DFT results

(001)-oriented KYSiS4 surface (P21) | r2SCAN meta-GGA | surface formation energy 0.2 J m-2
Co3Ga (P63/mmc), (21-30) surface | r2SCAN meta-GGA | surface formation energy 1.6 J m-2
(111)-oriented Ca6Sn2NF surface (Fm-3m) | r2SCAN meta-GGA | surface formation energy 0.7 J m-2
Sc2Ti3Si4 (P21/c), (001) surface | r2SCAN meta-GGA | surface formation energy 2.0 J m-2
(10-11)-oriented V2GeC surface (P63/mmc) | r2SCAN meta-GGA | surface formation energy 2.0 J m-2
Ti6PtBi (Pm-3), (111) surface | r2SCAN meta-GGA | surface formation energy 1.8 J m-2
(100)-oriented ScCoAl surface (Amm2) | r2SCAN meta-GGA | surface formation energy 1.7 J m-2
(101)-oriented La3AgN surface (Pnma) | r2SCAN meta-GGA | surface formation energy 0.8 J m-2
LuFe4B (P6/mmm), (11-23) surface | r2SCAN meta-GGA | surface formation energy 2.5 J m-2
(01-12)-oriented delta-Sb2Te surface | r²SCAN+D4 | surface formation energy 0.4 J m-2
(001)-oriented SrRu2B2 surface (I4/mmm) | r2SCAN meta-GGA | surface formation energy 1.0 J m-2
Nd5GaBi3 (P63/mcm), (11-20) surface | r²SCAN+rVV10 | surface formation energy 1.0 J m-2
(131)-oriented CuMg5O6 surface (C2/m) | r2SCAN meta-GGA | surface formation energy 1.0 J m-2
(110)-oriented tetragonal silver gallium sulfide surface | r2SCAN meta-GGA | surface formation energy 0.5 J m-2
(100)-oriented W3Ru5B2 surface (P4/mbm) | r²SCAN+rVV10 | surface formation energy 2.9 J m-2
(010)-oriented FeSc8V7O32 surface (P1) | r2SCAN meta-GGA | surface formation energy 0.5 J m-2